Calculated properties

HSEsol+SOC run on ZnCu2Hf (P4/mmm) finished: average DOS within approximately ±0.2 eV of the Fermi level = 0.625 states/eV per atom
DFT-PBEsol run on CaCdTe2 (P4/mmm) finished: average DOS within approximately ±0.2 eV of the Fermi level = 0.304 states/eV per atom, Fermi-surface average of vF = 3.734 10⁵ m/s, GH = 20.69 GPa, E_VRH = 54.00 GPa, C11 = 73.99 GPa, C12 = 40.36 GPa
DFT-r2SCAN run on ZnCuHf4 (P4/mmm) finished: average DOS within approximately ±0.2 eV of the Fermi level = 0.591 states/eV per atom
DFT-r2SCAN run on SnCuNi2 (I-4m2) finished: average DOS within approximately ±0.2 eV of the Fermi level = 0.572 states/eV per atom, Fermi-surface average of vF = 5.565 10⁵ m/s, direction-averaged Drude plasma frequency = 6.259 eV, unscreened plasma energy in the basal plane = 6.183 eV, ωp ∥ c = 6.409 eV, product of resistivity and electron mean free path, averaged over directions = 7.441 10⁻¹⁶ Ω m²
DFT (LDA) run on Ni2Ta5 (I4/mmm) finished: average DOS within approximately ±0.2 eV of the Fermi level = 0.927 states/eV per atom
BLYP run on Pt3Ru3MoTa (P-6m2) finished: average DOS within approximately ±0.2 eV of the Fermi level = 0.618 states/eV per atom
GAM run on indium monoselenide (I4/mmm) finished: average DOS within approximately ±0.2 eV of the Fermi level = 0.286 states/eV per atom, Fermi-surface average of vF = 3.123 10⁵ m/s
WC run on VTiSiC3 (P3m1), +2.4% shear strain between [11-20] and [1-100] finished: average DOS within approximately ±0.2 eV of the Fermi level = 0.432 states/eV per atom, strain energy = 2.066 meV/atom, σ_shear = 2.393 GPa
DFT-PBEsol run on CuPt6Sb (Fm-3m) finished: average DOS within approximately ±0.2 eV of the Fermi level = 0.729 states/eV per atom, GH = 63.76 GPa, E_VRH = 175.7 GPa, C11 = 302.2 GPa, C12 = 207.5 GPa, C44 = 77.79 GPa
HSE12 run on Ti4Ta4CrMo (P-1), -3.6% biaxial strain in the (001) plane finished: average DOS within approximately ±0.2 eV of the Fermi level = 0.727 states/eV per atom, strain energy = 39.76 meV/atom, mean in-plane stress (negative in compression) = -10.95 GPa
rVV10 run on InZnZrHf (I4/mmm), 10 GPa finished: average DOS within approximately ±0.2 eV of the Fermi level = 0.774 states/eV per atom
DFT-r2SCAN run on Sn2Cu2Sr (C2/m), +2% [001] uniaxial strain, lateral dimensions fixed finished: average DOS within approximately ±0.2 eV of the Fermi level = 0.367 states/eV per atom, strain energy = 3.204 meV/atom, uniaxial normal stress (compression negative) = 2.447 GPa
rev-vdW-DF2 run on Ga5Mg (R32) finished: average DOS within approximately ±0.2 eV of the Fermi level = 0.361 states/eV per atom
DFT-r2SCAN run on NiFe2Mn (I4/mmm) (remark: doubtful: it relaxed to a cell whose proportions differ from the given one's by over 8%) finished: average DOS within approximately ±0.2 eV of the Fermi level = 0.723 states/eV per atom, Fermi-surface average of vF = 3.797 10⁵ m/s, spin polarization near EF = -53.10 %, C11 = 137.1 GPa, C12 = 227.5 GPa, C13 = 115.0 GPa
PBEsol+SOC run on Pt2Nb (Immm), cell parameters taken from NbCo2 finished: average DOS within approximately ±0.2 eV of the Fermi level = 0.461 states/eV per atom
MS2 run on ZnAgCaSi2 (I-4m2), biaxially strained by +1.5% in the (001) plane finished: average DOS within approximately ±0.2 eV of the Fermi level = 0.207 states/eV per atom
DFT-r2SCAN run on MgSn5 (P-62m), +2.25% uniaxial strain along [0001] finished: average DOS within approximately ±0.2 eV of the Fermi level = 0.482 states/eV per atom, uniaxial normal stress (compression negative) = 1.420 GPa
DFT-PBEsol run on Mo2Ti2C3 (C2/m), biaxially strained by +0.75% in the (001) plane finished: average DOS within approximately ±0.2 eV of the Fermi level = 0.376 states/eV per atom, strain energy = 1.991 meV/atom, mean in-plane stress (negative in compression) = 3.722 GPa
DFT (LDA) run on PtRu3Mo2W2 (Cmm2) finished: average DOS within approximately ±0.2 eV of the Fermi level = 0.924 states/eV per atom
DFT-HSE06 run on MoWNbTa (I4/mmm), biaxially strained by -1.5% in the (001) plane finished: average DOS within approximately ±0.2 eV of the Fermi level = 0.551 states/eV per atom, strain energy = 10.01 meV/atom, mean in-plane stress (negative in compression) = -6.976 GPa
LAK run on Ga2Zr2La (I4/mmm) finished: average DOS within approximately ±0.2 eV of the Fermi level = 1.203 states/eV per atom
DFT-r2SCAN run on InHf2S (R3m), cell parameters taken from Ti2InS finished: average DOS within approximately ±0.2 eV of the Fermi level = 0.395 states/eV per atom, Fermi-surface average of vF = 5.055 10⁵ m/s, direction-averaged Drude plasma frequency = 4.077 eV, unscreened plasma energy in the basal plane = 4.706 eV, ωp ∥ c = 2.364 eV, product of resistivity and electron mean free path, averaged over directions = 16.11 10⁻¹⁶ Ω m²
DFT-PBEsol run on Hf2C (P-31m), on the lattice of Nb2C finished: average DOS within approximately ±0.2 eV of the Fermi level = 0.844 states/eV per atom
DFT-PBEsol run on B2 CoAl (Pm-3m) finished: average DOS within approximately ±0.2 eV of the Fermi level = 0.476 states/eV per atom, Fermi-surface average of vF = 2.915 10⁵ m/s